Simulation summary

At the r²SCAN shifted to the HSE06 gap level, BaAg2SiF8 in P2/m, #10 shows a n (λ = 589 nm, E at 24° to c) of 1.53, a refractive index n_b at 589 nm of 1.54 and a principal refractive index at 589 nm (33° from a) of 1.55.
According to r²SCAN+rVV10 shifted to the HSE06 gap, RuOBr2 in Immm, #71 has a photon energy hν at the 10 per micron onset of direct absorption of 1.93 eV and a theoretical maximum power conversion efficiency of a 0.5 μm thick solar cell from direct absorption of 23.9 %.
At the r²SCAN level, BaAuIn6 in P4/mmm shows a Ba 5p orbital occupancy per atom of 6.0, an occupied Ba 5p band centre relative to E_F of -14.25 eV, an Au 5d orbital occupancy per atom of 9.6, an occupied Au 5d band centre relative to E_F of -5.10 eV, an In 5s orbital occupancy per atom of 1.1 and an occupied In 5s band centre relative to E_F of -5.76 eV.
According to r²SCAN, Ca2Au3Ga2 in Cmcm, #63 has an imaginary dielectric function ε_2 (interband only) at 0.5 eV of 86, an imaginary dielectric function ε_2 (interband only) at 0.75 eV of 57, an imaginary dielectric function ε_2 (interband only) at 1 eV of 37, an imaginary dielectric function ε_2 (interband only) at 1.25 eV of 25, an imaginary dielectric function ε_2 (interband only) at 1.5 eV of 20 and an imaginary dielectric function ε_2 (interband only) at 2 eV of 12.
According to r²SCAN, La2CoAuC in P4/mmm (remark: metallic, and in good metals electrons carry most of the heat) has a ratio of bulk to shear moduli (K/G) of 2.38, a longitudinal sound velocity of 4.11 km s⁻¹, a shear-wave speed c_s of 2.14 km s⁻¹, an average speed of sound of 2.39 km s⁻¹, a Debye temp. of 257 K and a minimal lattice thermal conductivity (k_min) of 0.61 W m⁻¹ K⁻¹.
According to r²SCAN+rVV10, GeAsP in C2, #5 has a ratio of bulk to shear moduli (K/G) of 1.28, a longitudinal sound velocity of 3.72 km s⁻¹, a shear-wave speed c_s of 2.30 km s⁻¹, an average speed of sound of 2.54 km s⁻¹, a Debye temp. of 257 K and a minimal lattice thermal conductivity (k_min) of 0.54 W m⁻¹ K⁻¹.
At the r²SCAN+U level, MnAl6Si4O19 in P21/m shows a calculated smallest direct band-gap energy E_g,dir of 1.67 eV.
According to r²SCAN+rVV10, NaRhCl4 in C2/c has an effective mass m_n* for electrons 3° away from the a axis of 2.1 m₀, an electron effective mass at 3° from the normal to the ab plane of 9.6 m₀ and an electron effective mass along b of 12 m₀.
According to r²SCAN+rVV10, RbBr2Cl in R3m has a ⟨q_Bader⟩(Rb) of 0.88 e, a ⟨q_Bader⟩(Br) of -0.18 e and a ⟨q_Bader⟩(Cl) of -0.52 e.
At the r²SCAN level, La2Pd4InSb3 in P-4m2 shows an imaginary dielectric function ε_2 (interband only) at 0.5 eV of 59, an imaginary dielectric function ε_2 (interband only) at 0.75 eV of 35, an imaginary dielectric function ε_2 (interband only) at 1 eV of 20, an imaginary dielectric function ε_2 (interband only) at 1.25 eV of 13, an imaginary dielectric function ε_2 (interband only) at 1.5 eV of 15 and an imaginary dielectric function ε_2 (interband only) at 2 eV of 15.
According to r²SCAN shifted to the HSE06 gap, KLa5S8 in I-4, #82 has a refractive index at 589 nm (E ⊥ c) of 2.71 and a refractive index n_c at 589 nm of 2.73.
According to r²SCAN, La2PdSi2 in C2/m, #12 has a closest Si–Si contact distance of 2.38 angstrom, a closest Pd–Si contact distance of 2.52 angstrom and a closest La–Si contact distance of 3.09 angstrom.
At the r²SCAN+rVV10 level, Rb2Pu2HfSe6 in C2/m shows a Rb 4p orbital occupancy per atom of 6.0, a mean energy of the filled rubidium 4p states measured from the valence band edge of -11.63 eV, a Pu 6d orbital occupancy per atom of 2.0, a Pu 5f orbital occupancy per atom of 5.3, a mean energy of the filled plutonium 5f states measured from the valence band edge of -0.86 eV and a Hf 5d orbital occupancy per atom of 2.5.
At the r²SCAN level, NaPd(SO4)2 in C2/m shows a closest S–O contact distance of 1.44 angstrom, a closest Pd–O contact distance of 2.04 angstrom and a closest Na–O contact distance of 2.37 angstrom.
At the r²SCAN level, CaRh2Ga3 in P6/mmm shows a Rh 4d orbital occupancy per atom of 8.5, an occupied Rh 4d band centre relative to E_F of -2.68 eV, a Ga 4s orbital occupancy per atom of 1.1, an occupied Ga 4s band centre relative to E_F of -7.27 eV, a Ga 4p orbital occupancy per atom of 2.3 and an occupied Ga 4p band centre relative to E_F of -3.58 eV.
At the r²SCAN level, CoNi2Pt6 in P-1 shows an unsigned quadrupole coupling constant (QCC) of Ni of 9.99 MHz and a highest pure quadrupole resonance frequency of nickel of 5.47 MHz.
At the r²SCAN level, NiPt3Ga in Cmcm shows a resistivity × MFP, worst axis of 19.3 ×10⁻¹⁶ Ω m² and a transport spin polarization P_t of 59 %.
At the r²SCAN+U shifted to the HSE06 gap level, hexagonal rubidium nickel fluoride in P63/mmc, #194 shows a photon energy hν at the 1 per micron onset of direct absorption of 6.40 eV, a calculated optical absorption onset relative to E_g of 0.25 eV, a photon energy hν at the 10 per micron onset of direct absorption of 6.56 eV, a direct optical absorption coefficient α at λ = 589 nm of 0.00 per μm and a theoretical maximum power conversion efficiency of a 0.5 μm thick solar cell from direct absorption of 0.0 %.
According to r²SCAN shifted to the HSE06 gap, LiTlPbF4 in P21/m, #11 has a photon energy hν at the 1 per micron onset of direct absorption of 5.47 eV, a calculated optical absorption onset relative to E_g of 0.14 eV, a photon energy hν at the 10 per micron onset of direct absorption of 5.59 eV, a direct optical absorption coefficient α at λ = 589 nm of 0.00 per μm and a theoretical maximum power conversion efficiency of a 0.5 μm thick solar cell from direct absorption of 0.0 %.
According to r²SCAN, VCo5Ga2 in I4/mmm, #139 has an incompressibility of 175 GPa.
According to r²SCAN+U, RbCaUI6 in P-31c, #163 has an E_VBM − E_VBM(opposite spin) of 1.55 eV and an opposite-spin CBM relative to the overall CBM of 0.52 eV.
At the r²SCAN+U level, Na2UO3 in C2/m, #12 shows an effective density of states in the valence band at room temperature of 1.3e+21 cm^-3, a spacing between the uppermost valence band and the next one of like spin of 0.02 eV and a magnitude of the VBM offset between spin channels of 2.79 eV.
According to r²SCAN+rVV10, Bi3SeS3 in P21/m has a V_zz at the Se nucleus of 9.64 ×10²¹ V/m² and a η of the EFG at Se of 0.34.
At the r²SCAN shifted to the HSE06 gap level, Li2MgPuSe4 in P2/m, #10 shows a n (λ = 589 nm, E at 47° to c) of 2.64, a principal refractive index at 589 nm (28° from a) of 2.88 and a refractive index n_b at 589 nm of 2.97.